Formula; Case; Theory; Remark; Result
amorphous InGaZnO4; "O atom (bonded to 2 In, 1 Ga and 1 Zn; 3.77 Å from the defect) at an O vacancy (charge +2; the missing O was bonded to 2 In, 1 Ga and 1 Zn; nearest metals In at 2.3 Å, Zn at 2.4 Å, In at 2.5 Å, Ga at 2.8 Å and Zn at 3.3 Å)"; r²SCAN; "such values missed their lab check; a learned potential made the glass"; "¹⁷O quadrupolar coupling constant C_Q 1.49 MHz; electric field gradient asymmetry parameter 0.37"
amorphous multicomponent oxide with In, Ga and Zn cations in a mole ratio of 1:3:6; "O atom (neighbours Ga at 1.84 Å (which has 4 O), Zn at 1.89 Å (3 O), In at 2.06 Å (5 O); 2.56 Å from the defect) at an O vacancy (charge +2; the missing O was bonded to 1 In and 3 Zn; nearest metals Zn at 2.2 Å, In at 2.4 Å, Zn at 2.8 Å, Ga at 3.0 Å and Zn at 3.0 Å)"; r²SCAN; "such values missed their lab check; a learned potential made the glass"; "¹⁷O quadrupolar coupling constant C_Q 6.26 MHz; electric field gradient asymmetry parameter 0.12"
amorphous multicomponent oxide with In, Ga and Zn cations in a mole ratio of 2:1:1; "O atom (bonded to 2 In, 1 Ga and 1 Zn; 2.91 Å from the defect) at interstitial H (charge -1; as H on metal; nearest metals Zn at 1.7 Å, Zn at 1.8 Å, In at 2.1 Å, In at 3.1 Å and In at 3.3 Å)"; r²SCAN; "such values missed their lab check; a learned potential made the glass; usually not the lowest form at this charge"; "¹⁷O quadrupolar coupling constant C_Q 2.31 MHz; electric field gradient asymmetry parameter 0.56"
amorphous multicomponent oxide with In, Ga and Zn cations in a mole ratio of 1:3:2; "O atom (bonded to 2 In, 1 Ga and 1 Zn; 3.24 Å from the defect) at an O vacancy holding one H (charge +1; as H on metal; the missing O was bonded to 2 In, 1 Ga and 1 Zn; nearest metals Ga at 1.7 Å, In at 2.1 Å, In at 2.6 Å, Zn at 2.6 Å and Ga at 3.7 Å)"; r²SCAN; "such values missed their lab check; a learned potential made the glass"; "¹⁷O quadrupolar coupling constant C_Q -2.91 MHz; electric field gradient asymmetry parameter 0.20"
amorphous multicomponent oxide with In, Ga and Zn cations in a mole ratio of 3:1:2; "O atom (bonded to 2 In, 1 Ga and 1 Zn; 3.13 Å from the defect) at an O vacancy (charge 0; the missing O was bonded to 1 In, 2 Ga and 1 Zn; nearest metals In at 1.7 Å, Ga at 2.0 Å, Zn at 2.1 Å, Ga at 2.2 Å and In at 3.7 Å)"; HSE06 on r2SCAN geometries; "such values missed their lab check; a learned potential made the glass; it may ionize in a larger cell"; ¹⁷O quadrupolar coupling constant C_Q -2.03 MHz